First-principles data

The 28 Ga atoms in In-Ga-Zn oxide (amorphous, 2:2:1 metal atomic ratio) (defect-free, quenched sample 7) was studied in r2SCAN with semicore states (remark: such values missed their lab check; a learned potential made the glass), where its mean absolute C_Q(⁷¹Ga) (all sites) equals 17.5 MHz, its mean absolute ⁷¹Ga C_Q of the 18 GaO4 sites equals 18.8 MHz and its mean absolute ⁷¹Ga C_Q of the 9 GaO5 sites equals 16.4 MHz.